Calculated properties

## La,Si-codoped polar orthorhombic (Pca2_1) HfO<sub>2</sub> with La on 12.5% and Si on 6.25% of the cation sites and compensating vacancies on 3.12% of the O sites, 0 GPa, Hf<sub>26</sub>La<sub>4</sub>Si<sub>2</sub>O<sub>62</sub> quasirandom supercell, single configuration
PBEsol results
remark: not checked against measurements
B<sub>VRH</sub>: 182 GPa
shear modulus G (VRH): 65 GPa

## polar Pca2₁ HfO<sub>2</sub> with anion-site C at 1.56% and charge-compensating O vacancies at 1.56% of the O sites, relaxed lattice, Hf<sub>32</sub>CO<sub>62</sub> simulation cell
r2SCAN+rVV10 results
remark: not checked against measurements
B<sub>VRH</sub>: 230 GPa
shear modulus G (VRH): 113 GPa

## polar orthorhombic (Pca21) ZrO2 with Sr on 3.12% of the cation sites, compensating vacancies on 1.56% of the O sites and uncompensated vacancies on 3.12% of the O sites, stress-free, one quasi-random Zr31SrO61 cell
r2SCAN+rVV10 results
remark: not checked against measurements
B<sub>VRH</sub>: 196 GPa
shear modulus G (VRH): 96 GPa

## Pca2₁ Hf<sub>0.5</sub>Zr<sub>0.5</sub>O<sub>2</sub> with La on 6.25% and W on 3.12% of the cation sites, 0 GPa, Zr<sub>15</sub>Hf<sub>14</sub>La<sub>2</sub>WO<sub>64</sub> quasirandom supercell, single configuration
LDA results
remark: not checked against measurements
B<sub>VRH</sub>: 217 GPa
shear modulus G (VRH): 104 GPa

## Pca2₁ ZrO<sub>2</sub> with Si on 3.12% and Ce on 3.12% of the cation sites, 0 GPa, Zr<sub>30</sub>SiCeO<sub>64</sub> quasirandom supercell, single configuration
r2SCAN results
remark: not checked against measurements; uncertain, as one strain is very soft
B<sub>VRH</sub>: 187 GPa
shear modulus G (VRH): 91 GPa